Simulation summary

Within DFT (PBEsol), Zr19O4N17 in P3m1 is found to have a cell volume per atom of 12.0 Å3/atom.
Within DFT (r2SCAN), NaYMgMoO6 (1 0 0) in Pc, no. 7 is found to have a specific surface energy of 1.23 J/m^2.
Within r2SCAN+rVV10 with independent particles and HSE06's gap, where absorption reaches 1 per μm, NaHoGe2Te4 in Pbam, no. 55 (gap: HSE06, wavelength: 589, thickness: 500) is found to have a photon energy at α = 1 × 10⁴ cm⁻¹ of 1.21 eV.
BaCaH4 in P-1 was studied in DFT (r2SCAN), where its density equals 3.31 g/cm^3, its formation energy with respect to competing phases equals 40 meV per atom and its E_coh per atom equals 2.86 eV/atom.
Within DFT (r2SCAN), Ru3Zn2 in P-3m1, no. 164 is found to have a heat of formation of -0.01 eV/atom.
Ni2GeSi3 in P-4m2, no. 115 was studied in DFT (r2SCAN), where its shear modulus of elasticity equals 52 GPa and its elastic modulus equals 140 GPa.
Within DFT (r2SCAN), the (001) surface of Cs2Ba4CuZn4Ge4Si25 in I-4 is found to have a specific surface energy of 0.92 J/m^2.
Within DFT (r2SCAN), PtTi35N36 in P4/mmm, no. 123 is found to have a heat of formation of -1.84 eV/atom.
Na3LiDy4Pd24O32 in Im-3, no. 204 (no spin) was studied in DFT (r2SCAN), where its heat of formation equals -1.28 eV/atom.
Within r2SCAN+rVV10, RbNa2Al4Ti6N13 in P-3m1, no. 164 is found to have a K0 of 175 GPa.
Within DFT (r2SCAN), the (010) surface of Ca2CrN3 in C2/c (remark: on (010), with the saddle 0.68 eV below the gas) is found to have an energy barrier for dissociating gaseous NH3 on the surface (r²SCAN) of 0.00 eV.
Y2Ni in P3m1, no. 156 was studied in DFT (r2SCAN), where its site magnetic moment (max.) equals 0.17 μB, its spontaneous magnetization equals 0.10 T and its magnitude of the spin polarization at the Fermi level equals 16 %.